1. IrGe32Si31 (space group P-43m): r²SCAN volume 21.3 Å3/atom
2. TlSbO3 (space group R-3, No. 148): HSE06 with spin-orbit coupling where it matters, at 300 K m*_DOS,e (HSE06) 1.07 m0